{"formula": "PdCaO3", "sg": "No. 63", "xc": "TASK", "calculated energy gap [eV]": 1.1}
{"formula": "TlGaSrS4", "sg": "No. 125", "xc": "HSE06", "stiffness matrix element C13 [GPa]": 13.62, "stiffness matrix element C33 [GPa]": 110.2, "stiffness matrix element C44 [GPa]": 13.65, "Poisson's ratio from the Hill-averaged bulk and shear moduli": 0.267, "polycrystalline longitudinal sound velocity [km s⁻¹]": 3.499, "polycrystalline shear wave velocity [km s⁻¹]": 1.973}
{"formula": "In2CuSnAu2", "sg": "No. 5", "xc": "PBEsol", "formation energy per atom [eV per atom]": 0.0}
{"formula": "OsRb2O2F4", "sg": "No. 12", "case": "+1.5% shear strain between [010] and [100]", "xc": "r²SCAN+D3(BJ)-ATM", "remark": "without LO-TO splitting", "maximum zone-center phonon frequency (no LO-TO splitting) [cm⁻¹]": 957}
{"formula": "SnPd2Ca", "sg": "No. 12", "xc": "MACE-MPA-0 (machine-learned potential)", "cell volume per atom [Å³/atom]": 22}
{"formula": "AuAg3Se2", "sg": "No. 167", "xc": "r2SCAN", "softest optical mode frequency at q = 0 (negative if unstable) [cm⁻¹]": -30.52}
{"formula": "BeMgSi2As4", "sg": "No. 82", "xc": "PBEsol+D3", "formation energy per atom [eV per atom]": -0.2}
{"formula": "Hf2Nb3N4", "sg": "P-3m1", "xc": "PBEsol", "cell volume per atom [Å³/atom]": 12}